Within PBEsol ΔSCF on r2SCAN+rVV10 geometries, a surface Zn atom (bonded to 4 O; 1.3 Å below the adsorbate-free surface's top heavy atom; Zn-O 1.95 to 2.03 Å) beside the adsorbed product of the step OH* + AcOH → OAc* + H2O on hydroxylated w-ZnO(0001) with a bridging OH coverage of 5.6 nm⁻² (coverage 0.92 per nm²) (remark: the slab has an unscreened polarization field; the slab's own field lowers the top's lines by roughly 0.2 eV against the substrate's; its calibration, in a metal, may not carry over; the product may have lower forms) is found to have a binding energy E_b of the zinc 2p3/2 level with respect to the vacuum level of the surface without adsorbates (calibrated to one measured line) of 1024.31 eV.